Compound; Symmetry; System; experiment; Functional; Result
orthorhombic K₂SnTe₃; Cmcm, #63; -; -; DFT-r2SCAN; ΔH_f -0.7 eV per atom
orthorhombic HoPdGa; Pnma, #62; -; -; DFT-r2SCAN; "crystallographic density D_x 9.84 g/cm³; energy above the lowest-energy combination of other phases -39 meV per atom; total density of states (TDOS) at E_F 0.53 per eV per atom"
monoclinic Rb₃SbF₆; P2₁/c, #14; -; -; DFT-HSE06; calculated E_g^dir 5.40 eV
monoclinic RbLuF₄; P2₁/c, #14; -; -; DFT-r2SCAN; "ε_∞ 2.17; lowest optical phonon frequency ω_opt(Γ) 36 cm⁻¹; highest Γ-point phonon frequency including LO–TO splitting 523 cm⁻¹"
tetragonal Ti₆PtPb; P-4m2, #115; -; -; DFT-r2SCAN; ΔH_f -0.4 eV per atom
TlPb2LaSnSe4S; P63mc; (21-30) surface; -; DFT-r2SCAN; surface energy per unit area 0.4 J m⁻²
rhombohedral CsK₈Br; R3m, #160; (10-14) surface; -; r2SCAN+rVV10; surface energy per unit area 0.1 J m⁻²
RbSbS2; C2/c; -; -; r2SCAN+rVV10; ΔH_f -0.9 eV per atom
rutile titanium(IV) oxide; -; gap: own, wavelength: 589, thickness: 500; refractive index 2.903 (rutile, at 589 nm, higher of two principal indices), size of the birefringence 0.287 (rutile, mean value); DFT-r2SCAN; "calculated absorption onset offset E_onset − E_g 0.53 eV; calculated Kane energy parameter of the lowest vertical band-to-band transition 0.00 eV; refractive index n (λ = 589 nm) 2.92; optical birefringence at 589 nm 0.247"
monoclinic GdLu₃O₆; Pm, #6; -; -; DFT-r2SCAN; V/N 13 A^3/atom
tetragonal MoFe₂Si₅; P-4n2, #118; -; -; DFT-r2SCAN; V/N 13 A^3/atom
tetragonal ScGa₂Ge; P4/mmm, #123; (112) surface; -; DFT-r2SCAN; surface energy per unit area 0.8 J m⁻²
orthorhombic ZrSn₂O₆; Pmn2₁, #31; -; -; DFT-r2SCAN; "κ_L along a at 300 K (BTE, r2SCAN) 33.76 W m-1 K-1; BTE-calculated b-direction phonon thermal conductivity κ_ph at 300 K in r2SCAN 18.95 W m-1 K-1; lattice thermal conductivity κ_L in the c direction at 300 K from the phonon BTE with the r2SCAN functional 21.80 W m-1 K-1; MFP below which phonons contribute 50% of κ_lat at 300 K (r²SCAN, BTE) 61.3 nm; average lattice thermal conductivity κ_L at 300 K without isotope scattering (Boltzmann transport equation, r2SCAN) 25.58 W m-1 K-1; relative weight of four-phonon processes in the scattering of heat-conducting phonons at 300 K (r2SCAN Boltzmann transport) 4.0 %"
hexagonal Sc₃Hf₂TaB₁₂; P6/mmm, #191; spin-orbit: if heavy; -; the Boltzmann equation for a metal (r2SCAN, scaled by Ziman's formula, with PBEsol's spin-orbit correction); ρ_ph(77 K) from Ziman's formula (r2SCAN, with any SOC correction) 0.48 μΩ-cm
tetragonal CaPt₂AuB; P4/nmm, #129; -; -; DFT-r2SCAN; bulk modulus B_0 154 GPa
cubic LiTiRhSi; F-43m, #216; temperature: 900, bands: hse06, carriers: holes, doping: 19; -; strained cells' stresses (r2SCAN); longitudinal elastic constant supplied to AMSET 287 GPa